| Compound | Symmetry | Functional | ΔE_f [eV atom⁻¹] |
|---|---|---|---|
| Mn8InSn3S16 | Pmmm, #47 | r²SCAN | -0.83 |
| skutterudite Co2Sn3Se3 | - | r²SCAN | -0.34 |